First-principles data

compound	system	functional	remark	result
R-type MoSe2/WSe2 heterobilayer (MoSe2 on top) with AbA CaC stacking	bottom-to-top site notation, anions capitalized, strained to a shared in-plane lattice, under an external field D/ε0 along the layer normal, positive from bottom to top, ions frozen	r2SCAN+rVV10	not checked against measurements	energy relative to AbA BcB stacking at -2 V/nm 2.05 meV per unit cell; energy relative to AbA BcB stacking at -1 V/nm 1.55 meV per unit cell; energy relative to AbA BcB stacking at -0.4 V/nm 1.25 meV per unit cell; energy relative to AbA BcB stacking at 0 V/nm 1.05 meV per unit cell; energy relative to AbA BcB stacking at 0.4 V/nm 0.85 meV per unit cell; energy relative to AbA BcB stacking at 1 V/nm 0.55 meV per unit cell
surface-hydroxylated m-HfO2(-111) (2.3 OH_t and 2.3 OH_br per nm²)	surface Hf atom (bonded to 6 O, and to I of the adsorbate; 1.9 Å below the adsorbate-free surface's top heavy atom; one of 2 alike) beside the adsorbed product of the step O-H* + HfI4 → O-HfI3* + HI, surface coverage 0.76 nm⁻²	PBEsol ΔSCF on r2SCAN+rVV10 geometries	its lab check passed, but had no case like this; the product may have lower forms; less sure for a transition metal in a compound	core-level Hf 4f7/2 binding-energy shift (relative to the substrate's own line) 0.01 eV
CH3/α-quartz SiO2(0001), geminal silanol density 9.7 nm⁻²	molecular adsorption, coverage 0.70 nm⁻²	r2SCAN+rVV10	-	deformation energy of the surface 0.00 eV; deformation energy of the adsorbate 0.00 eV; interaction energy of the deformed adsorbate and surface -0.18 eV; nonlocal dispersion term of the adsorption energy -0.09 eV; zero-point energy change on adsorption 0.04 eV; highest harmonic wavenumber of the adsorbate 3290 cm-1
bare (111) face of platinum	reaction EtOH → C2H5O* + H* (by C-H scission; EtOH = ethanol), cell footprint 1.07 nm², gas pressure set to 10 Pa	transition-state theory on rev-vdW-DF2//r2SCAN+rVV10	this method missed its lab check on sticking probabilities; its electronic state is in doubt	Arrhenius activation energy of the reaction from the adsorbed state (250 °C) 0.46 eV; log10 of the rate constant of the reaction from the adsorbed state in s⁻¹ (250 °C) 8.8; log10 of the reverse rate constant in s⁻¹ (250 °C) 4.9; log10 of the reaction probability per collision (250 °C) -2.3